When Cs2ICl [P4/mmm] is calculated with DFT (PBE) (remark: doubtful: the cell and its end members may not have kept one structure), the formation energy referenced to the Pm3̄m phases of CsCl and CsI is 49.67 meV atom⁻¹.